Calculated properties

| formula | space group | functional | c44 [GPa] | Poisson's ratio (Voigt–Reuss–Hill average) | longitudinal acoustic velocity (polycrystalline average) [km/s] | speed of sound (shear waves, polycrystal) [km/s] | elastic-constant Debye temperature TD [K] |
|---|---|---|---|---|---|---|---|
| KNa2P | Fm-3m | HSE06 | 16.94 | 0.255 | 4.782 | 2.743 | 317.9 |